Computed values

Compound & Symmetry & System & Functional & Remark & Fermi contact term for ⁶⁹Ga [MHz] & Dipolar hyperfine coupling T(⁶⁹Ga) (A∥ = A_iso + 2T) [MHz] \\
\hline
wurtzite GaN & P63mc & vacancy of Ga, charge 0, spin 3/2, about C3v symmetry, nucleus: Ga with 4 N at 1.92 to 1.95 Å, 1.92 Å from the atom with the most spin, mean of 3 alike & DD-PBE0 on HSE06 geometries & the isotropic part lacks core polarization & -28.3 & 1.01 \\
InGaZnO4 & P2/m, #10 & point defect Rh_Ga, Ga and Zn ordered in rows, charge +1, spin 1/2, about Cs symmetry, nucleus: Ga with 5 O at 1.85 to 2.19 Å, 3.4 Å from the atom with the most spin, mean of 2 alike & r²SCAN on HSE06 geometries & the isotropic part lacks core polarization; in a test radical the isotropic part was over 25% off the all-electron value & 79.1 & 6.20 \\
beta-Ga2O3 & C2/m & vacancy of Ga, charge +1, spin 1, on the Ga site with 4 O at a mean 1.84 Å, about C1 symmetry, nucleus: Ga with 6 O at 1.91 to 2.08 Å, 1.99 Å from the atom with the most spin & DFT-HSE06 & a lower, rearranged state exists; the state is in doubt; the isotropic part lacks core polarization & -39.3 & -0.40 \\